DFT results

PBE+D3(BJ) gives In₂Ga₂SSe₃ [P3m1, trigonal] ([112̄0] axis strained by -3%, remaining dimensions unchanged) a ⟨dNN⟩ of 2.521 Å, a minimum first-shell distance around S of 2.394 Å and a maximum first-shell S–neighbour separation r_max of 2.423 Å.

DFT (LDA) predicts that ScInN₂ [R3̄m, rhombohedral] (remark: doubtful: it includes the strain energy of another functional's geometry) has a ΔHf of -1.3 eV per atom.